Crystal  Symmetry  Case  Method  Remark  Workfunction [eV]
tetragonal TiPtAu  #107  (110) surface plane, 9.4 Å film  DFT-r2SCAN  -  4.74
LaRuIn4  -  (001)-oriented slab, about 15 Å thick (on the ordered crystal's own axes), with Ga for the outermost In  DFT-PBEsol  -  3.22
hexagonal Ca6AuSb2  #189  (10-10) surface plane, 21.3 Å film  r2SCAN+SOC  -  2.69
rhombohedral MnIr2Al4  #166  (0001) surface plane, 6.7 Å film  MVS  doubtful  4.31
monoclinic BaAu4As2  #12  (100) surface plane, 12.0 Å film  DFT-r2SCAN  -  3.93
tetragonal TaRhNiZn  #119  (100) surface plane, 3.9 Å film  HISS  -  4.66
hexagonal CaCuSn  #189  (10-10) surface plane, 19.1 Å film  r2SCAN+D3(BJ)  -  3.03
Mg3La4Sc  -  (110)-oriented slab, about 11 Å thick  rVV10  -  3.21